Calculated properties

crystal	space group	system	method	result
CdHgZn₂Te₄	Cm	+1% uniaxial deformation along [100]	Stillinger-Weber (force field)	energy relative to the unstrained cell 0.545 meV/atom; uniaxial stress, positive in tension 0.572 GPa
Sr₂Cu	I4/mcm	constrained to the Sr₂Au lattice	DFT-HSE06	density of states within about 0.2 eV of the Fermi level 0.689 states/eV per atom